Crystal & Symmetry & Case & Functional & Result \\
\hline
Ga4As2BiP & I-4 & +0.8% biaxial strain in the (110) plane & DFT-PBEsol & wavenumber of the lowest-lying optical phonon at the Brillouin zone centre (negative if imaginary) 59.26 cm⁻¹ \\
trigonal Mg2Hg2SSe3 & P3m1 & cell parameters taken from Cd2Hg2SSe3 & DFT-HSE06 & calculated smallest valence-to-conduction band gap at the same k-point 0.915 eV \\